Calculated properties

At the r²SCAN+rVV10 level, atomic H adsorbed on fluorinated monoclinic HfO2(001), with 7.6 bridging F per nm² (coverage of 0.95 nm⁻²) (remark: one of several forms of this termination; the surface is metastable, as it has a lower form) shows a deformation energy of the substrate of 1.63 eV, a ΔE_int of the deformed adsorbate and slab of -2.45 eV, a nonlocal correlation contribution to the adsorption energy (dispersion) of -0.07 eV, a change in zero-point vibrational energy on adsorption of 0.29 eV and a highest-frequency harmonic mode of the adsorbate of 3735 cm^-1.
At the r²SCAN+rVV10 level, MeNCH2 adsorbed on hydroxylated α-Al2O3(0001), with 15.3 bridging OH per nm² (coverage 0.73 per nm², intact) shows a deformation energy of the substrate of 0.07 eV, an adsorbate deformation energy of 0.01 eV, a ΔE_int of the deformed adsorbate and slab of -0.59 eV and a nonlocal correlation contribution to the adsorption energy (dispersion) of -0.18 eV.
At the r²SCAN+rVV10 level, atomic N adsorbed on Si(100)-(2×1), with one F on each dimer atom (coverage of 0.85 nm⁻²) (remark: the gap nearly closes, so it's sensitive to the cell and method; a bond of the surface opens) shows a deformation energy of the substrate of 1.14 eV, a ΔE_int of the deformed adsorbate and slab of -6.48 eV, a nonlocal correlation contribution to the adsorption energy (dispersion) of -0.09 eV, a change in zero-point vibrational energy on adsorption of 0.10 eV and a highest-frequency harmonic mode of the adsorbate of 1166 cm^-1.
At the r²SCAN+rVV10 level, Hf(MeCp)2Me(OMe) adsorbed on α-cristobalite SiO2(101) with 4.9 single silanols per nm² (non-dissociative adsorption, θ = 0.61 nm⁻²) shows a deformation energy of the substrate of 0.22 eV, an adsorbate deformation energy of 0.14 eV, a ΔE_int of the deformed adsorbate and slab of -1.49 eV and a nonlocal correlation contribution to the adsorption energy (dispersion) of -0.55 eV.